Calculated properties

dissociative ionization of gaseous Sr(OH)$_2$ by electron impact to give Sr(OH) + OH⁺ + 2 e⁻
functional: CCSD(T)//ωB97X-D3(BJ)
remark: not checked against measurements
thermodynamic threshold (T = 0 K): 17.39 eV

amorphous HfO$_2$ with 6.7×10¹⁴ OH/cm², inhibitor layer of trimethylamine (bound by NMe3 → NMe3*), 1.19 nm² supercell
functional: HSE06-D3(BJ)//r2SCAN+rVV10
remark: r2SCAN+rVV10 missed its lab check on layers' densities and losses; one patch of a glass that a learned potential made; this layer may not form
incremental reaction energy per molecule from 0 to 0.8 molecules per nm²: -1.22 eV

amorphous Ga$_2$O$_3$, O atom (bonded to 3 Ga at 1.90 to 2.00 Å), pristine, quenched model 1
functional: r²SCAN
remark: such values missed their lab check; a learned potential made the glass
oxygen-17 quadrupolar coupling C_Q: 5.54 MHz
EFG asymmetry parameter η: 0.75

SrO termination of the clean tetragonal SrTiO$_3$(001) surface, etch step CH3Cl(g) → CH3 (on 1 O and 1 Sr) + Cl (on 2 Sr) (CH3Cl breaking its C-Cl bond), 1.21 nm² surface cell
functional: RPBE//r2SCAN+rVV10
remark: not checked against measurements
reactant adsorption energy before reaction (negative means binding): 0.02 eV
reaction energy with the separated reactants as the zero of energy: -1.41 eV

amorphous InGaZnO_x (In/Ga/Zn molar ratio 1/3/2), Zn atom (bonded to 4 O at 1.88 to 2.04 Å), pristine, quenched model 4
functional: r2SCAN with semicore states
remark: such values missed their lab check; a learned potential made the glass
QCC C_Q for Zn-67: -23.6 MHz

MoO$_2$F on the (110) surface of molybdenum
functional: RPBE//rev-vdW-DF2
remark: the same calculation in rev-vdW-DF2 missed its lab check
adsorption energy E$_{ads}$ (negative = bound): -3.82 eV
formation energy (reference phases: Mo(s), HF(g), H$_2$O(g), H$_2$(g)): -2.45 eV

wurtzite AlN with Be on 4.17% of the cation sites and O on 4.17% of the anion sites, stress-free, one quasi-random Al46Be2N46O2 cell
functional: DFT-LDA
remark: the same calculation in r2SCAN+rVV10 missed its lab check
ε$_∞$,⊥: 4.39
optical dielectric constant along the c-axis: 4.60

CaCu$_4$In in F-43m, at the r2SCAN equilibrium geometry
functional: r2SCAN + Boltzmann transport with a constant mean free path
remark: not checked against measurements
[ρ(B) − ρ(0)]/ρ(0) (orbital, B ⊥ J, mean of three axes, Bλ = 100 T nm): 1.1 %
[ρ(B) − ρ(0)]/ρ(0) (orbital, B ⊥ J, mean of three axes, Bλ = 1000 T nm): 31 %
ordinary (orbital) longitudinal magnetoresistance averaged over three axes at a field–mean-free-path product of 100 T nm: 0.57 %
ordinary (orbital) longitudinal magnetoresistance averaged over three axes at a field–mean-free-path product of 1000 T nm: 13 %

Si-O hydrolysis step in acidic wet etching of SiO$_2$ (modeled by the Si(OSiH$_3$)$_2$Cl-OSiH$_3$ cluster) with aqueous H$_3$O⁺, associative attack at 1 molar etchant, with 3 more water molecules included explicitly
functional: ωB97M-V/SMD//B3LYP-D4
remark: this method missed its lab check; probably too high, as the hydronium must stay beside the bond
electronic energy ΔE of the prereaction complex referenced to the free reactants: -29.5 kJ/mol
relative electronic energy of TS1 (Si–O bond forming, separated reactants = 0): -4.0 kJ/mol
electronic energy of the intermediate (IM, adduct) relative to the separated-reactant asymptote: -12.3 kJ/mol
ΔE‡_elec (separated reactants → TS2, Si–O bond rupture, 2 × H transfer): 48.2 kJ/mol
electronic energy of the exit-channel complex relative to the separated-reactant asymptote: -14.5 kJ/mol

a-SiO$_2$ with a surface fluorine concentration of 4.1 at./nm², etch step (*O)SiF3 + HF(g) + NH3(g) → *OH + NH3(g) + SiF4(g) (HF breaking the last Si-O back bond, with NH3 as the proton's relay; once the site has reacted with 1 HF), at the silicon atom originally bound to fluorine at 1.56, 1.57 and 1.57 Å and to oxygen at 1.61 Å, with the 1.61 Å bond being cleaved, 1.45 nm² slab model
functional: r2SCAN+rVV10
remark: this method missed its lab check on barriers; a barrierless path may exist; a higher saddle may lie on the way; one patch of a glass that a learned potential made; one site of one small amorphous model; the saddle covers only a later part of the step; the saddle covers only part of the step; the surface is metastable, as it has a lower form
activation energy of the reverse reaction starting from the adsorbed products: 0.11 eV

BaF$_2$ (111) surface, reaction Ba* + F* + Sn(acac)2(g) → Ba(acac)* + SnF(acac)(g) at a top Ba atom (originally bonded to 7 F), 1.48 nm² surface cell
functional: ωB97M-V//r2SCAN+rVV10
remark: not checked against measurements
ΔE of ligand uptake: 0.01 eV

AuAl2 in Fm-3m, Al vacancy
functional: r²SCAN
remark: not checked against measurements
activation volume for migration: 3.7 Å³
ν$_0$ (Vineyard): 31 THz
absolute value of the saddle-point imaginary phonon frequency: 3.5 THz